wurtzite CoO(0001) with 5.7 bridging OH per nm² (a model of native cobalt oxide), reaction O-H* + Ru(tmm)(CO)3 → O-Ru(CO)3(tmm·H)* (Ru(tmm)(CO)3 = tricarbonyl(trimethylenemethane)ruthenium) at a full inhibitor layer of butylphosphonic acid (bound by BuPO3H2 → PC4H10O3* + H*; 2.8 per nm²), less one molecule per cell,, 1.40 nm² cell, gas at 10 Pa by transition-state theory on r²SCAN+rVV10 (remark: not checked against measurements; the product can fall back, so it assumes a further step that takes 1 s; the reference layer relaxed to a lower form; with estimated vibrations) -> log10 of the net rate per site in s⁻¹ at 150 °C, ignoring competing reactions -7.9, log10 of the net rate per site in s⁻¹ at 250 °C, ignoring competing reactions -8.2, log10 of the net rate per site in s⁻¹ at 350 °C, ignoring competing reactions -9.1
amorphous Al₂O₃ with 7.2 OH/nm², MoCl5 adsorbed on a full inhibitor layer of benzoic acid (bound by PhCOOH + OH* → C7H5O2* + H2O; 4.5 per nm²), 1.11 nm² cell by transition-state theory on r²SCAN+rVV10 (remark: not checked against measurements; one patch of a glass that a learned potential made; the slab has a lower form; with estimated vibrations) -> log10 of the molecular desorption rate constant in s⁻¹ at 250 °C 12.7
amorphous HfO₂ with 6.7 OH/nm², (cyclopentadienyl)tris(dimethylamido)hafnium adsorbed on a full inhibitor layer of octylphosphonic acid (bound by OctPO3H2 + OH* → PC8H17O3* + H* + H2O; 5.0 per nm²), 1.19 nm² cell by transition-state theory on optB88-vdW//r²SCAN+rVV10 (remark: not checked against measurements; one patch of a glass that a learned potential made; the reference layer relaxed to a lower form; with estimated vibrations) -> log10 of the molecular desorption rate constant in s⁻¹ at 150 °C 10.1, log10 of the molecular desorption rate constant in s⁻¹ at 250 °C 11.8, log10 of the molecular desorption rate constant in s⁻¹ at 350 °C 13.0
Mo(110), with half a layer of O in threefold hollows (2×1), tricarbonyl(2,3-dimethylbutadiene)ruthenium adsorbed, 1.12 nm² cell by r²SCAN+rVV10 (remark: includes a rearrangement of the surface) -> shortest Ru–Mo distance between the molecule and the surface (Ru in the molecule, Mo in the surface) 2.87 Å